Calculated properties

r2SCAN meta-GGA run on CuAu₂Ta (P4/mmm), (110) slab, 4.1 Å film finished: DOS within ~0.2 eV of EF = 0.702 states/eV per atom
HSE06 hybrid DFT run on IrAsTe (P2₁3), (001) slab, 15.4 Å film finished: surface energy σ = 1.2 J m⁻²
rVV10 run on MoOCl₃ (C2) finished: largest atomic spin magnetic moment = 0.457 μ_B
HSE06 hybrid DFT run on Ti2MoAu (Fm-3m), (110) surface, 4.5 Å film (remark: doubtful: it includes the strain energy of another functional's geometry) finished: surface energy σ = 2.0 J m⁻²
rVV10 run on PbInClI₂ (Cmcm), freestanding sheet, 2 layers finished: electron affinity χ = 3.4 eV
DFT (PBEsol) run on Ni₃CoHf₂Si₄ (P4̄m2), bismuth replacing silicon (next to 2 Co, 2 Ni and 1 Si), 6.25% Bi finished: lattice constant a = 3.740 Å, cell parameter along the c axis = 9.693 Å, ⟨d⟩ from the doped site to its 5 NNs = 2.493 Å, relative variation of the volume per atom = 2.876 %
DFT-LDA run on TeAsCl (P6₃mc), freestanding sheet, 1 layer finished: calculated Eg (direct) = 2.011 eV
DFT (PBEsol) run on Al₃IrRu₂Sc₃ (P6̄2m) finished: V/N = 17 Å3/atom
r2SCAN meta-GGA run on Cd₄Mg₂Se₃Te₃ (Cm), antimony replacing magnesium (next to 3 Se and 1 Te), 1 in 6 finished: total spin moment per cell = 1 μ_B, largest atomic spin magnetic moment = 0.389 μ_B
PET-OMAD-S (machine-learned potential) run on Zr₃Hf₄N₇ (C2/m), neutral zirconium-on-hafnium antisite (site 2 of 2), 42-atom cell, from the pure elements finished: E_form = 0.0 eV
DFT (PBEsol) run on TiRbSe₂ (C2/c), (001) slab, 8.3 Å film finished: surface energy σ = 0.7 J m⁻²
SevenNet-0 (machine-learned potential) run on PdCo₄Mn (P2/m), platinum replacing palladium, 1 in 6 finished: substitution energy = -0.4 eV
BEEF-vdW run on WRh3 (P63/mmc), As substituting for Rh, 1 in 18 finished: DOS within ~0.4 eV of EF = 0.833 states/eV per atom
vdW-DF2 run on Ti3Nb2C2N3 (I4/mmm), P substituting for N (next to 2 Nb and 4 Ti), 1 in 15 (remark: doubtful: it includes the strain energy of another functional's geometry) finished: substitution energy = 2.6 eV
r2SCAN meta-GGA run on Ba2PtZn3Ga4 (P-4m2), Al substituting for Pt, 1 in 4 (remark: doubtful) finished: substitution energy = 0.9 eV
DFT (PBEsol) run on Au₄Sr₅Ge (P4/mmm), (110) slab, 10.6 Å film finished: work function φ = 2.7 eV
PET-MAD-S 1.6 (machine-learned potential) run on Ga₂PdRu (P4/mmm), (110) slab, 8.6 Å film finished: surface energy σ = 1.5 J m⁻²
PET-OMat-S (machine-learned potential) run on Ni₅Fe₃ (Cmmm) finished: Debye temperature (elastic) = 472.7 K
r²SCAN+rVV10 run on Ni₂HfTe₃ (C2/m) finished: V/N = 23 Å3/atom
v2-sregTM run on Sc₂Se (P3̄m1), neutral selenium monovacancy, 27-atom cell finished: DOS within ~0.4 eV of EF = 1.199 states/eV per atom
DFT (PBEsol) run on VSmO₃ (Pnma), (001) slab, 8.1 Å film finished: surface energy σ = 1.3 J m⁻²
revTPSS run on HfTlS₂Cl (P2₁/m), (100) slab, 16.0 Å film finished: electron affinity χ = 4.0 eV
r2SCAN meta-GGA run on La6TaO12 (R-3), neutral La vacancy, 38-atom cell finished: mean radial shift ⟨Δr⟩ of the defect's first neighbours (negative if inward) = 0.296 Å, largest displacement magnitude among host-lattice atoms = 0.529 Å
DFT (PBEsol) run on Mn₄WNb (F4̄3m), zirconium replacing tungsten, 1 in 4 finished: substitution energy = -0.1 eV
DFT (PBEsol) run on Y2Sc2GeBiTe2 (P2/m) finished: DOS within ~0.4 eV of EF = 0.347 states/eV per atom, G_Hill = 38.56 GPa, polycrystalline Young's modulus (Hill) = 96.73 GPa, highest Γ-point phonon frequency of the simulation cell = 215.1 1/cm, ΔE_mix vs. P2/m Sc₄GeBiTe₂ and P2/m Y₄GeBiTe₂ = 40.40 meV/atom, polycrystalline Poisson's ratio ν (Hill average) = 0.254
DFT (PBEsol) run on Sn₅Au₃Ni₃La₃Sb (P1), close pair (remark: doubtful: the reference from which the result counts may be unsound) finished: energy change ΔE on forming the pair from isolated defects = 0.001 eV
revTPSS run on Ir₅VNb₂ (Amm2) (remark: doubtful: it includes the strain energy of another functional's geometry) finished: heat of formation = -0.5 eV/atom
HSE06 hybrid DFT run on Al₅Ba₃ (P6₃/mmc) finished: DOS within ~0.4 eV of EF = 0.355 states/eV per atom
DFT (PBEsol) run on cubic Laves phase Ni₂Zr finished: DOS within ~0.4 eV of EF = 1.056 states/eV per atom
HISS run on Ga₂Ni₅Si (I4/mmm) finished: DOS within ~0.2 eV of EF = 0.292 states/eV per atom
RS-DDH run on Ta₃LaO₉ (Pnma), neutral tantalum-on-lanthanum antisite, 52-atom cell (remark: doubtful: the moment doesn't fit the electron count, so bands are partly filled on this k-mesh) finished: calculated largest eigenvalue gap in the neighborhood of the Fermi level = 2.551 eV, calculated energy of the lowest unoccupied state relative to the highest occupied state = 0.000 eV, total spin moment per cell = 1 μ_B, largest atomic spin magnetic moment = 0.498 μ_B; vs experiment: undoped Ta3LaO9 (perovskite): band gap = 3.87 eV
r²SCAN+SOC run on HfGeS (P4/nmm), aluminum replacing germanium, 1 in 8 finished: substitution energy = -0.1 eV